| compound | space group | system | theory | remark | highest zone-center phonon frequency [cm⁻¹] |
|---|---|---|---|---|---|
| tetragonal UFe2P2 | P4/nmm | - | DFT (PBEsol) | without LO-TO splitting | 465 |
| triclinic CH3N3O2Se | P-1 | at 4 GPa | r²SCAN+D3(BJ) | without LO-TO splitting | 3216 |
| Nb6C5As | P-31m | - | SevenNet-0 (machine-learned potential) | without LO-TO splitting | 652 |
| Ni2AuAl4 | R-3m | - | EAM (force field) | without LO-TO splitting | 256 |